First-principles data

orthorhombic Cu₄GeSe₄SiTe₄Zn₂ (#38) by r2SCAN meta-GGA => density 5.639 g/cm³, mean distance to the nearest neighbour 2.445 Å, lattice constant a 8.138 Å, lattice constant b 8.248 Å, lattice constant c 11.51 Å, mean distance from the Se site to its 4 nearest neighbours 2.442 Å
cubic GeNiV₆ (#200) by GGA-PBEsol => density 7.162 g/cm³, mean distance to the nearest neighbour 2.360 Å, lattice constant a 4.662 Å, mean distance from the Ge site to its 12 nearest neighbours 2.618 Å
monoclinic ZnV₂O₆ (zinc metavanadate) (#5), -2% uniaxial strain along [100] by GGA-PBEsol => density 3.828 g/cm³, mean distance to the nearest neighbour 1.734 Å; vs experiment: unstrained ZnV2O6 (C2): density = 4350 kg/m³
orthorhombic PtSe₂ (platinum diselenide) (#58) by r2SCAN meta-GGA => density 9.300 g/cm³, mean distance to the nearest neighbour 2.528 Å, lattice constant a 5.522 Å, lattice constant b 5.912 Å, lattice constant c 3.861 Å, mean distance from the Pt site to its 6 nearest neighbours 2.541 Å; vs experiment: PtSe2 (P-3m1): density = 9.53 g/cm³
tetragonal HgP₄PbSi₂ (#82) by GGA-PBEsol => density 5.658 g/cm³, mean distance to the nearest neighbour 2.363 Å, lattice constant a 6.242 Å, lattice constant c 8.858 Å, mean distance from the Pb site to its 4 nearest neighbours 2.830 Å
orthorhombic InS₃Y (#36) by r2SCAN+D3(BJ) => density 3.871 g/cm³, mean distance to the nearest neighbour 2.505 Å, lattice constant a 4.028 Å, lattice constant b 19.59 Å, lattice constant c 6.520 Å, mean distance from the Y site to its 6 nearest neighbours 2.740 Å
hexagonal AsS₂ (#194) by rev-vdW-DF2 => density 4.006 g/cm³, mean distance to the nearest neighbour 2.577 Å, lattice constant a 3.499 Å, lattice constant c 10.87 Å, shortest distance from As to another atom 2.577 Å
orthorhombic Ag₂GaMnSe₄ (#39) by GGA-PBEsol => density 5.643 g/cm³, mean distance to the nearest neighbour 2.447 Å, lattice constant a 8.189 Å, lattice constant b 8.241 Å, lattice constant c 11.45 Å
rhombohedral KNdO₂ (#166) by GGA-PBEsol => density 5.292 g/cm³, mean distance to the nearest neighbour 2.474 Å, lattice constant a 3.557 Å, lattice constant c 18.50 Å, mean distance from the K site to its 6 nearest neighbours 2.806 Å; vs experiment: density = 5.15 g/cm³ (α-NaFeO2 type, powder, directly measured, not X-ray density), a = 3.59, c = 18.65 Å (α-NaFeO2 type, X-ray powder diffraction)
monoclinic Ag₃Pd₄Sn₂ (#12) by GGA-PBEsol => density 11.10 g/cm³, mean distance to the nearest neighbour 2.738 Å, lattice constant a 8.395 Å, lattice constant b 4.193 Å, lattice constant c 8.516 Å, β of the conventional cell 100.1 °
orthorhombic ordered ZnSe₀.₂₅Te₀.₇₅ (#65) by GGA-PBEsol => density 6.949 g/cm³, mean distance to the nearest neighbour 2.745 Å, lattice constant a 7.973 Å, lattice constant b 11.18 Å, lattice constant c 3.879 Å, mean distance from the Zn site to its 6 nearest neighbours 2.787 Å
hexagonal ordered Sc₀.₇₅Ga₀.₂₅N (#187) by r2SCAN meta-GGA => density 4.192 g/cm³, mean distance to the nearest neighbour 2.111 Å, lattice constant a 3.655 Å, lattice constant c 8.922 Å, mean distance from the Sc site to its 4 nearest neighbours 2.134 Å
trigonal Cs₂FeI₆Na (#164) by r2SCAN meta-GGA => density 4.237 g/cm³, mean distance to the nearest neighbour 3.095 Å, lattice constant a 8.242 Å, lattice constant c 7.369 Å, mean distance from the Fe site to its 6 nearest neighbours 2.819 Å
Hf3Ga2 (P4/mbm) by r2SCAN meta-GGA => density 11.73 g/cm³, mean distance to the nearest neighbour 2.682 Å, lattice constant a 7.226 Å, lattice constant c 3.660 Å, mean distance from the Ga site to its 9 nearest neighbours 2.798 Å
rhombohedral Lu₂NiO₆V (#148) by r2SCAN meta-GGA => density 8.426 g/cm³, mean distance to the nearest neighbour 1.982 Å, lattice constant a 5.421 Å, lattice constant c 12.90 Å, mean distance from the Lu site to its 3 nearest neighbours 2.171 Å
tetragonal CuMgRhZr (#111) by r2SCAN meta-GGA => density 7.149 g/cm³, mean distance to the nearest neighbour 2.715 Å, lattice constant a 6.396 Å, lattice constant c 6.404 Å, mean distance from the Cu site to its 8 nearest neighbours 2.772 Å